Calculated properties

- layer of atomic N on the Pt(111) surface, 4.2 N atoms/nm²: r2SCAN+rVV10 on rescaled rev-vdW-DF2 geometries (remark: the same calculation in rev-vdW-DF2 missed its lab check on pure metals; metastable, as a structure with two adatoms bonded lies lower) mean adsorption energy per N atom (N taken from gaseous NH3 minus 3/2 H2, negative if exothermic) 1.34 eV
- a layer of atomic N on the Si-terminated C54-TiSi2(111) surface, axes a < b < c, 4.4 N atoms/nm²: RPBE on rescaled rev-vdW-DF2 geometries (remark: the same calculation in rev-vdW-DF2 missed its lab check on pure metals; the clean surface is partly reconstructed) mean adsorption energy per N atom (N taken from gaseous NH3 minus 3/2 H2, negative if exothermic) -0.07 eV
- a layer of atomic N on the Al/Sc-terminated Al3Sc(111) surface, 4.6 N atoms/nm²: r2SCAN+rVV10 on rescaled rev-vdW-DF2 geometries (remark: the same calculation in rev-vdW-DF2 missed its lab check on pure metals) mean adsorption energy per N atom (N taken from gaseous NH3 minus 3/2 H2, negative if exothermic) -0.66 eV
- layer of atomic N on the Ir(111) surface, 5.2 N atoms/nm²: RPBE on rescaled rev-vdW-DF2 geometries (remark: the same calculation in rev-vdW-DF2 missed its lab check on pure metals; metastable, as a structure with two adatoms bonded lies lower) mean adsorption energy per N atom (N taken from gaseous NH3 minus 3/2 H2, negative if exothermic) 1.08 eV
- layer of atomic N on the Rh(111) surface, 5.3 N atoms/nm²: BEEF-vdW on rescaled rev-vdW-DF2 geometries (remark: the same calculation in rev-vdW-DF2 missed its lab check on pure metals) mean adsorption energy per N atom (N taken from gaseous NH3 minus 3/2 H2, negative if exothermic) 0.65 eV
- layer of atomic N on the Mo(110) surface, 5.3 N atoms/nm²: BEEF-vdW on rescaled rev-vdW-DF2 geometries (remark: the same calculation in rev-vdW-DF2 missed its lab check on pure metals) mean adsorption energy per N atom (N taken from gaseous NH3 minus 3/2 H2, negative if exothermic) -0.88 eV